DFT results

PET-OMAD-S (machine-learned potential) gives CaZnO<sub>2</sub> (space group Pmmn) (biaxially strained by +1.2% in the (001) plane) a cell volume per atom of 11.7 A^3/atom.

HSE06 hybrid DFT gives Al<sub>5</sub>PAs<sub>3</sub>Sb (space group Imm2) a theoretical energy gap of 1.72 eV.

r2SCAN meta-GGA predicts that Cr4SbP7 (space group P1) (at 5 GPa) has an a of 4.424 angstrom, a lattice constant b of 6.116 angstrom, a c-axis length of 6.424 angstrom, a ρ of 5.755 g/cm3, a ⟨d<sub>NN</sub>⟩ of 2.314 angstrom and a shortest center-to-vertex distance in the Sb coordination polyhedron of 2.349 angstrom.

GGA-PBEsol predicts that Na2LaScTe4 (space group P2/m) (on the lattice of Na2YScTe4) has a polycrystalline shear modulus in the Voigt-Reuss-Hill approximation of 20.39 GPa, a Young's modulus (Voigt–Reuss–Hill average) of 52.24 GPa, a Poisson's ratio (Hill) of 0.281, an aggregate compressional wave velocity V<sub>P</sub> of 3.581 km s⁻¹ and a transverse acoustic velocity v<sub>T</sub> in polycrystalline form of 1.976 km s⁻¹.

MACE-MPA-0 (machine-learned potential) gives W<sub>4</sub>CoGaS<sub>8</sub> (space group F-43m) a bulk modulus B<sub>0</sub> of 158 GPa.

r2SCAN+D4 gives C8H9IN2O3 (space group P-1) a cell volume per atom of 11.2 A^3/atom.

r2SCAN meta-GGA gives Nb2WGe2 (space group P4/mbm) a formation energy from the elements of -0.24 eV atom⁻¹.

r2SCAN meta-GGA predicts that Sn<sub>4</sub>S<sub>3</sub>Te (space group Cmmm) has an a of 8.403 angstrom, a lattice constant b of 11.92 angstrom, a c-axis length of 4.222 angstrom, a ρ of 5.486 g/cm3, a ⟨d<sub>NN</sub>⟩ of 2.929 angstrom and a shortest center-to-vertex distance in the Te coordination polyhedron of 3.078 angstrom.